r2SCAN+rVV10 run on MoVSe₄ [Pmma], Cl_Se (next to 1 Mo and 2 V), 12.5% Cl-doped finished: density of states within about 0.4 eV of the Fermi level = 0.261 states/eV per atom, spin polarisation near the Fermi level = -14.26 %, net spin moment of the cell = 0.776 μB, largest spin moment on one atom = 0.808 μB
r²SCAN run on Co₆BGe₂ [P6̄2m], Ga_Ge, 1 out of 6 finished: density of states within about 0.4 eV of the Fermi level = 0.819 states/eV per atom, spin polarisation near the Fermi level = -71.10 %, net spin moment of the cell = 22.82 μB, largest spin moment on one atom = 1.423 μB
HSE06 run on Ca2Zn3InGa4 [P-4m2], neutral Ga-on-Zn antisite (8-fold site), 30-atom cell finished: density of states within about 0.4 eV of the Fermi level = 0.247 states/eV per atom
LDA run on Cu₂PS₄ [I4̄2m], As_P, 1 out of 8 finished: density of states within about 0.4 eV of the Fermi level = 0.681 states/eV per atom
HISS run on Nb3V2C2N3 [P3m1], neutral Nb vacancy (site 3 of 3), 40-atom cell finished: density of states within about 0.4 eV of the Fermi level = 0.269 states/eV per atom
LDA run on LaZnAl [Imm2], Zn_La⁰ (site 1 of 2), 24-atom host supercell (remark: doubtful: the average over energy may be far from the value at the Fermi level itself, and can even change the other way) finished: density of states within about 0.4 eV of the Fermi level = 0.554 states/eV per atom
PBEsol run on FeCoNiAu₃ [Pm] finished: density of states within about 0.4 eV of the Fermi level = 0.839 states/eV per atom, spin polarisation near the Fermi level = -58.41 %, largest spin moment on one atom = 2.935 μB, energy of mixing from FeCoNi4 and FeCoAu4 in the Amm2 structure = 27.46 meV/atom
rMS-RPBEl run on Pd3Bi [Pmma], P substituting for Bi (site 2 of 2), 1 in 8 finished: density of states within about 0.4 eV of the Fermi level = 0.545 states/eV per atom
BEEF-vdW run on L12 TiRh₃ finished: density of states within about 0.4 eV of the Fermi level = 0.942 states/eV per atom
vdW-DF-cx run on ε-Ti2N [P42/mnm] finished: density of states within about 0.4 eV of the Fermi level = 0.513 states/eV per atom
mBEEF run on TiMo₃Te₈ [Cm], I_Te (site 1 of 4), 1 out of 16 finished: density of states within about 0.4 eV of the Fermi level = 0.348 states/eV per atom
r²SCAN run on MnCoO4 [Imma] finished: density of states within about 0.4 eV of the Fermi level = 0.216 states/eV per atom, spin polarisation near the Fermi level = -90.77 %, largest spin moment on one atom = 2.649 μB
HISS run on MoNi5 [F-43m], Re substituting for Mo, 1 in 4 finished: density of states within about 0.4 eV of the Fermi level = 0.633 states/eV per atom
r²SCAN run on LaPd₆Cu₆ [C2/m], V_Pd⁰ (site 3 of 3), 26-atom host supercell finished: density of states within about 0.4 eV of the Fermi level = 0.328 states/eV per atom
r2SCAN+SOC run on Ba2Al [I4/mmm] finished: density of states within about 0.4 eV of the Fermi level = 0.833 states/eV per atom
HSE03 run on Ba₆PtAu₂Zn [R3], V_Au⁰ (next to 1 Zn), 30-atom host supercell finished: density of states within about 0.4 eV of the Fermi level = 0.740 states/eV per atom
optB88-vdW run on TiFe₂Al₅ [I4/mmm] finished: density of states within about 0.4 eV of the Fermi level = 0.766 states/eV per atom, spin polarisation near the Fermi level = -57.86 %, largest spin moment on one atom = 1.797 μB
HLE17 run on V₃Mo₃B₄ [C2], Zr_V (12-fold site), 1 out of 9 finished: density of states within about 0.4 eV of the Fermi level = 0.490 states/eV per atom
revTPSS run on CoGaSn [F4̄3m], Zn_Ga, 1 out of 8 finished: density of states within about 0.4 eV of the Fermi level = 0.692 states/eV per atom
PBEsol run on Mg₂ZrFeRh₄ [P4/mmm], Ca_Mg (site 2 of 2), 1 out of 8 finished: density of states within about 0.4 eV of the Fermi level = 0.402 states/eV per atom, spin polarisation near the Fermi level = -16.65 %, net spin moment of the cell = 16.97 μB, largest spin moment on one atom = 3.262 μB
HSEsol run on Cu₂ZrTe₃ [C2/m] (remark: doubtful: the average over energy may be far from the value at the Fermi level itself, and can even change the other way) finished: density of states within about 0.4 eV of the Fermi level = 0.030 states/eV per atom
r2SCAN+SOC run on ordered TiVGe₀.₅Si₀.₅ [P4mm], W_V, 1 out of 8 finished: density of states within about 0.4 eV of the Fermi level = 0.534 states/eV per atom
HSE06 run on Ag₃VF₈ [C222], Fᵢ⁰, 36-atom host supercell finished: density of states within about 0.4 eV of the Fermi level = 0.218 states/eV per atom
r2SCAN+SOC run on Mg2La3In [C2/m], Cd substituting for In, 1 in 4 finished: density of states within about 0.4 eV of the Fermi level = 0.943 states/eV per atom
BEEF-vdW run on Ti₃Cu₄ [I4/mmm], Mg_Ti (10-fold site), 1 out of 15 finished: density of states within about 0.4 eV of the Fermi level = 0.572 states/eV per atom, spin polarisation near the Fermi level = 0.77 %, net spin moment of the cell = 0.616 μB, largest spin moment on one atom = 0.118 μB
r²SCAN run on PuIn₃ [Pm3̄m], In_Pu⁰, 32-atom host supercell finished: density of states within about 0.4 eV of the Fermi level = 0.995 states/eV per atom, spin polarisation near the Fermi level = 16.59 %, net spin moment of the cell = 4.559 μB, largest spin moment on one atom = 5.433 μB
HISS run on Nb₂TaW₆ [C2/m] finished: density of states within about 0.4 eV of the Fermi level = 0.409 states/eV per atom
r2SCAN+SOC run on ScPtPd₂ [P4/mmm] finished: density of states within about 0.4 eV of the Fermi level = 0.668 states/eV per atom
r²SCAN run on YFe₆Ga₆ [Immm], V_Fe⁰ (site 1 of 2), 26-atom host supercell finished: density of states within about 0.4 eV of the Fermi level = 0.540 states/eV per atom, spin polarisation near the Fermi level = -16.57 %, net spin moment of the cell = 25.04 μB, largest spin moment on one atom = 2.598 μB
r2SCAN+D3(BJ) run on V₃Al [Pm3̄n] finished: density of states within about 0.4 eV of the Fermi level = 1.413 states/eV per atom
optB88-vdW run on Ga₂AlN₂P [P6₃mc], C_P, 1 out of 6 finished: density of states within about 0.4 eV of the Fermi level = 0.061 states/eV per atom
r²SCAN run on ScAuGa [P6̄m2], Au_Sc⁰ (site 2 of 2), 36-atom host supercell finished: density of states within about 0.4 eV of the Fermi level = 0.441 states/eV per atom